DFT results

| Crystal | Space group | Case | Theory | Remark | Result |
|---|---|---|---|---|---|
| B1 MgO | - | pair made of a Na atom occupying a Mg lattice site and a B atom occupying a Mg lattice site, lowest-energy configuration for each charge state | DFT (r2SCAN) | not checked against measurements | relaxation volume (charge +1, Fermi level at the valence band top) 8.0 Å³; relaxation volume (charge +1, Fermi level at the conduction band bottom) 17.8 Å³ |
| zinc blende GaAs | - | pair made of H in an interstitial position and a S atom occupying an As lattice site, lowest-energy configuration for each charge state | hybrid DFT (HSE06) | the pair may not be bound | relaxation volume (charge +2, Fermi level at the valence band top) 12.5 Å³; relaxation volume (charge +2, Fermi level at the conduction band bottom) 50.3 Å³; slope of the formation energy with tensile biaxial strain in the (001) plane (charge +2, Fermi level at the valence band top, minimum over orientations) -69 meV/%; slope of the formation energy with tensile biaxial strain in the (001) plane (charge +2, Fermi level at the valence band top, maximum over orientations) -62 meV/%; slope of the formation energy with tensile strain under uniaxial stress along [110] (charge +2, Fermi level at the valence band top, minimum over orientations) -47 meV/%; slope of the formation energy with tensile strain under uniaxial stress along [110] (charge +2, Fermi level at the valence band top, maximum over orientations) -15 meV/% |
| monoclinic HfO₂ | P2₁/c, no. 14 | pair made of an Y atom occupying a Hf lattice site and a Mg atom occupying a Hf lattice site, lowest-energy configuration for each charge state | hybrid DFT (HSE06) | not checked against measurements | relaxation volume (charge 0) 6.3 Å³ |
| cuprite Cu₂O | - | pair made of a Cl atom occupying an O lattice site and a Cl atom occupying an O lattice site, lowest-energy configuration for each charge state | hybrid DFT (HSE06) | not checked against measurements | relaxation volume (charge -1, Fermi level at the valence band top) -2.7 Å³; relaxation volume (charge -1, Fermi level at the conduction band bottom) -6.5 Å³ |
| rutile SnO2 | P42/mnm | Al on Sn's site next to Sb on Sn's site, in its lowest form at each charge | hybrid DFT (HSE06) | not checked against measurements | relaxation volume (charge +1, Fermi level at the valence band top) -9.7 Å³; relaxation volume (charge +1, Fermi level at the conduction band bottom) -0.9 Å³ |
| diamond cubic Si | Fd3̄m, no. 227 | pair made of H in an interstitial position and a substitutional Au impurity, lowest-energy configuration for each charge state | DFT (r2SCAN) | - | relaxation volume (charge +1, Fermi level at the valence band top) 6.5 Å³; relaxation volume (charge +1, Fermi level at the conduction band bottom) 3.6 Å³; slope of the formation energy with tensile biaxial strain in the (001) plane (charge +1, Fermi level at the valence band top, minimum over orientations) -177 meV/%; slope of the formation energy with tensile biaxial strain in the (001) plane (charge +1, Fermi level at the valence band top, maximum over orientations) 14 meV/%; slope of the formation energy with tensile strain under uniaxial stress along [110] (charge +1, Fermi level at the valence band top, minimum over orientations) -122 meV/%; slope of the formation energy with tensile strain under uniaxial stress along [110] (charge +1, Fermi level at the valence band top, maximum over orientations) 18 meV/% |
| monoclinic ZrO₂ | - | pair made of a N atom occupying an O lattice site and a Ca atom occupying a Zr lattice site, lowest-energy configuration for each charge state | DFT (r2SCAN) | not checked against measurements | relaxation volume (charge +3, Fermi level at the valence band top) 17.7 Å³; relaxation volume (charge +3, Fermi level at the conduction band bottom) 18.1 Å³; slope of the formation energy with tensile biaxial strain in the (001) plane (charge +3, Fermi level at the valence band top) -137 meV/%; slope of the formation energy with tensile strain under uniaxial stress along [100] (charge +3, Fermi level at the valence band top) -83 meV/% |
| wurtzite ZnO | P6₃mc, no. 186 | Pt in an interstitial position, minimum-energy geometry along the jump path | hybrid DFT (HSE06) | a rival form or path lies close; not checked against measurements | relaxation volume (charge +1, Fermi level at the valence band top) 22.8 Å³; relaxation volume (charge +1, Fermi level at the conduction band bottom) 25.4 Å³ |
| ZB InP | - | In-on-P antisite, lowest-energy configuration for each charge state | DFT (r2SCAN) | - | relaxation volume (charge -1, Fermi level at the valence band top) 18.6 Å³; relaxation volume (charge -1, Fermi level at the conduction band bottom) 4.9 Å³; slope of the formation energy with tensile biaxial strain in the (001) plane (charge -1, Fermi level at the valence band top) -72 meV/%; slope of the formation energy with tensile strain under uniaxial stress along [110] (charge -1, Fermi level at the valence band top, minimum over orientations) -36 meV/%; slope of the formation energy with tensile strain under uniaxial stress along [110] (charge -1, Fermi level at the valence band top, maximum over orientations) -36 meV/% |
| zinc-blende GaSb | F-43m | Be on Ga's site next to interstitial H, in its lowest form at each charge | hybrid DFT (HSE06) | not checked against measurements | relaxation volume (charge 0) -2.1 Å³; slope of the formation energy with tensile biaxial strain in the (001) plane (charge 0) 8 meV/%; slope of the formation energy with tensile strain under uniaxial stress along [110] (charge 0, minimum over orientations) -4 meV/%; slope of the formation energy with tensile strain under uniaxial stress along [110] (charge 0, maximum over orientations) 12 meV/% |
| sinoite (Si₂N₂O) | - | pair made of a N-on-O antisite and a F atom occupying an O lattice site, lowest-energy configuration for each charge state | DD-r2SCAN | not checked against measurements | relaxation volume (charge 0) 3.3 Å³; slope of the formation energy with tensile biaxial strain in the (001) plane (charge 0) -72 meV/%; slope of the formation energy with tensile strain under uniaxial stress along [100] (charge 0) -43 meV/% |
| A-La₂O₃ | - | pair made of a Si atom occupying a La lattice site and a Hf atom occupying a La lattice site, lowest-energy configuration for each charge state | hybrid DFT (HSE06) | not checked against measurements | relaxation volume (charge +2, Fermi level at the valence band top) -6.1 Å³; relaxation volume (charge +2, Fermi level at the conduction band bottom) -4.4 Å³; slope of the formation energy with tensile biaxial strain in the (001) plane (charge +2, Fermi level at the valence band top) 395 meV/%; slope of the formation energy with tensile strain under uniaxial stress along [100] (charge +2, Fermi level at the valence band top, minimum over orientations) 62 meV/%; slope of the formation energy with tensile strain under uniaxial stress along [100] (charge +2, Fermi level at the valence band top, maximum over orientations) 70 meV/% |
| 4H-SiC | P63mc | C on Si's site next to Si on C's site, in its lowest form at each charge | hybrid DFT (HSE06) | not checked against measurements | relaxation volume (charge 0) 4.4 Å³; slope of the formation energy with tensile biaxial strain in the (001) plane (charge 0) -113 meV/%; slope of the formation energy with tensile strain under uniaxial stress along [100] (charge 0, minimum over orientations) -48 meV/%; slope of the formation energy with tensile strain under uniaxial stress along [100] (charge 0, maximum over orientations) -39 meV/% |
| CaF2 | Fm-3m | Na on Ca's site next to a vacancy of F, in its lowest form at each charge | DFT (r2SCAN) | not checked against measurements | relaxation volume (charge 0) -0.6 Å³; slope of the formation energy with tensile biaxial strain in the (001) plane (charge 0) 5 meV/%; slope of the formation energy with tensile strain under uniaxial stress along [110] (charge 0, minimum over orientations) -1 meV/%; slope of the formation energy with tensile strain under uniaxial stress along [110] (charge 0, maximum over orientations) 4 meV/% |
| quartz-type GeO₂ | - | Mg in an interstitial position, minimum-energy geometry along the jump path | hybrid DFT (HSE06) | a rival form or path lies close; not checked against measurements | relaxation volume (charge +2, Fermi level at the valence band top) -1.1 Å³; relaxation volume (charge +2, Fermi level at the conduction band bottom) 16.9 Å³ |
| rhombohedral perovskite LaAlO₃ | - | pair made of a N atom occupying an O lattice site and a F atom occupying an O lattice site, lowest-energy configuration for each charge state | DD-r2SCAN | rough, as the host's stress is far from linear; not checked against measurements | relaxation volume (charge 0) 3.1 Å³; slope of the formation energy with tensile biaxial strain in the (001) plane (charge 0) -58 meV/%; slope of the formation energy with tensile strain under uniaxial stress along [100] (charge 0, minimum over orientations) -43 meV/%; slope of the formation energy with tensile strain under uniaxial stress along [100] (charge 0, maximum over orientations) 34 meV/% |
| HfZrO4 | Pc | W on Hf's site next to Y on Hf's site, an ordered alloy, in its lowest form at each charge | hybrid DFT (HSE06) | not checked against measurements | relaxation volume (charge -1, Fermi level at the valence band top) 4.5 Å³; relaxation volume (charge -1, Fermi level at the conduction band bottom) 2.8 Å³ |
| wurtzite AlN | P6₃mc, no. 186 | pair made of a Hf atom occupying an Al lattice site and a Be atom occupying an Al lattice site, lowest-energy configuration for each charge state | hybrid DFT (HSE06) | not checked against measurements | relaxation volume (charge 0) 3.0 Å³; slope of the formation energy with tensile biaxial strain in the (001) plane (charge 0) -140 meV/%; slope of the formation energy with tensile strain under uniaxial stress along [100] (charge 0, minimum over orientations) -51 meV/%; slope of the formation energy with tensile strain under uniaxial stress along [100] (charge 0, maximum over orientations) -48 meV/% |
| cubic ZnTe | - | Ge atom occupying a Zn lattice site, lowest-energy configuration for each charge state | DFT (r2SCAN) | not checked against measurements | relaxation volume (charge +2, Fermi level at the valence band top) 15.5 Å³; relaxation volume (charge +2, Fermi level at the conduction band bottom) 47.9 Å³; slope of the formation energy with tensile biaxial strain in the (001) plane (charge +2, Fermi level at the valence band top) -44 meV/%; slope of the formation energy with tensile strain under uniaxial stress along [110] (charge +2, Fermi level at the valence band top) -22 meV/% |
| Al | Fm3̄m, no. 225 | pair made of the vacancy and F in an interstitial position | DFT (r2SCAN) | - | relaxation volume (216-site supercell) 4.6 Å³; distance from the defect atom to the nearest Al atom 1.94 Å; distance from the F defect atom to the center of the vacant site 1.56 Å |
| alpha-quartz SiO₂ | P3₂21, no. 154 | pair made of a Hf atom occupying a Si lattice site and a Hf atom occupying a Si lattice site, lowest-energy configuration for each charge state | DFT (r2SCAN) | depends on the cell's size; not checked against measurements | relaxation volume (charge +1, Fermi level at the valence band top) 18.7 Å³; relaxation volume (charge +1, Fermi level at the conduction band bottom) 33.6 Å³ |
| zinc blende ZnSe | - | pair made of a Se vacancy and a N atom occupying a Se lattice site, lowest-energy configuration for each charge state | hybrid DFT (HSE06) | not checked against measurements | relaxation volume (charge -1, Fermi level at the valence band top) -52.5 Å³; relaxation volume (charge -1, Fermi level at the conduction band bottom) -64.1 Å³; slope of the formation energy with tensile biaxial strain in the (001) plane (charge -1, Fermi level at the valence band top, minimum over orientations) 144 meV/%; slope of the formation energy with tensile biaxial strain in the (001) plane (charge -1, Fermi level at the valence band top, maximum over orientations) 188 meV/%; slope of the formation energy with tensile strain under uniaxial stress along [110] (charge -1, Fermi level at the valence band top, minimum over orientations) 35 meV/%; slope of the formation energy with tensile strain under uniaxial stress along [110] (charge -1, Fermi level at the valence band top, maximum over orientations) 122 meV/% |
| sapphire (Al₂O₃) | - | pair made of an O vacancy and a La atom occupying an Al lattice site, lowest-energy configuration for each charge state | hybrid DFT (HSE06) | not checked against measurements | relaxation volume (charge 0) 14.3 Å³; slope of the formation energy with tensile biaxial strain in the (001) plane (charge 0) -487 meV/%; slope of the formation energy with tensile strain under uniaxial stress along [100] (charge 0, minimum over orientations) -175 meV/%; slope of the formation energy with tensile strain under uniaxial stress along [100] (charge 0, maximum over orientations) -166 meV/% |
| alpha-Ge | - | pair made of a substitutional Sn impurity and a substitutional N impurity, lowest-energy configuration for each charge state | DFT (r2SCAN) | - | relaxation volume (charge -1, Fermi level at the valence band top) -8.9 Å³; relaxation volume (charge -1, Fermi level at the conduction band bottom) -16.3 Å³; slope of the formation energy with tensile biaxial strain in the (001) plane (charge -1, Fermi level at the valence band top, minimum over orientations) 20 meV/%; slope of the formation energy with tensile biaxial strain in the (001) plane (charge -1, Fermi level at the valence band top, maximum over orientations) 115 meV/%; slope of the formation energy with tensile strain under uniaxial stress along [110] (charge -1, Fermi level at the valence band top, minimum over orientations) -53 meV/%; slope of the formation energy with tensile strain under uniaxial stress along [110] (charge -1, Fermi level at the valence band top, maximum over orientations) 90 meV/% |
| Nb | Im3̄m, no. 229 | pair made of the vacancy and a substitutional vanadium impurity, minimum-energy geometry along the jump path | DFT (r2SCAN) | the same calculation in PBEsol missed its lab check | relaxation volume -11.4 Å³ |
| HfSiO4 | I41/amd | interstitial Pd, in the lowest form on its migration path | DFT (PBEsol) | not checked against measurements | relaxation volume (charge 0) 10.0 Å³ |
| cubic Y2O3 | Ia-3 | interstitial Au, in the lowest form on its migration path | DFT (PBEsol) | a rival form or path lies close; not checked against measurements | relaxation volume (charge -1, Fermi level at the valence band top) 22.7 Å³; relaxation volume (charge -1, Fermi level at the conduction band bottom) 18.6 Å³ |
| CuAu-I ordered In₀.₅Ga₀.₅As | - | pair made of a Ga vacancy and a S atom occupying an As lattice site, ordered alloy, ground-state structure in each charge state | hybrid DFT (HSE06) | not checked against measurements | relaxation volume (charge -1, Fermi level at the valence band top) -13.2 Å³; relaxation volume (charge -1, Fermi level at the conduction band bottom) -29.8 Å³; slope of the formation energy with tensile biaxial strain in the (001) plane (charge -1, Fermi level at the valence band top) 39 meV/%; slope of the formation energy with tensile strain under uniaxial stress along [100] of the tetragonal cell (charge -1, Fermi level at the valence band top, minimum over orientations) 10 meV/%; slope of the formation energy with tensile strain under uniaxial stress along [100] of the tetragonal cell (charge -1, Fermi level at the valence band top, maximum over orientations) 27 meV/% |
| TaC | Fm-3m | interstitial Br, most stable site, Br takes a site of C and pushes that atom out, Br next to 6 C and 6 Ta, host C displaced off the lattice sites | DFT (r2SCAN) | rough, from a coarse k-mesh | relaxation volume 26.0 Å³ |
| zinc blende Si₀.₅Ge₀.₅ | - | Au atom occupying a Si lattice site, ordered alloy, ground-state structure in each charge state | DFT (r2SCAN) | the spin is unsure; not checked against measurements | relaxation volume (charge -1, Fermi level at the valence band top) 5.1 Å³; relaxation volume (charge -1, Fermi level at the conduction band bottom) 8.0 Å³; slope of the formation energy with tensile biaxial strain in the (001) plane (charge -1, Fermi level at the valence band top, minimum over orientations) -182 meV/%; slope of the formation energy with tensile biaxial strain in the (001) plane (charge -1, Fermi level at the valence band top, maximum over orientations) 38 meV/%; slope of the formation energy with tensile strain under uniaxial stress along [110] (charge -1, Fermi level at the valence band top, minimum over orientations) -88 meV/%; slope of the formation energy with tensile strain under uniaxial stress along [110] (charge -1, Fermi level at the valence band top, maximum over orientations) 18 meV/% |
| Pd | Fm3̄m, no. 225 | interstitial He diffusion, at the highest-energy saddle point for 3D diffusion, He coordinated by 4 Pd | DFT (r2SCAN) | run without spin, though r2SCAN would give the crystal moments; rough, from a coarse k-mesh | relaxation volume 10.4 Å³ |
| c-BN | - | Br in an interstitial position, minimum-energy geometry along the jump path | hybrid DFT (HSE06) | a rival form or path lies close; not checked against measurements | relaxation volume (charge -1, Fermi level at the valence band top) 27.9 Å³; relaxation volume (charge -1, Fermi level at the conduction band bottom) 27.4 Å³ |